DFT results

compound, symmetry, case, theory, remark, Be 1s core-level shift (CLS) referenced to the ideal bulk crystal [eV]
wurtzite BeO, "P6_3mc, hexagonal", "oxygen–beryllium divacancy (V_{O}–V_{Be}), charge -2, atom: Be with 3 O at 1.69 to 1.71 Å, 1.5 Å from the defect", PBEsol ΔSCF on r2SCAN geometries, "such values missed their lab check, which had only other elements", -1.88